DFT results

## Cs₅AuCl₄ in C2/m
PET-OMAD-S+D3(BJ) (machine-learned potential) results
energy of formation: -1.7 eV/atom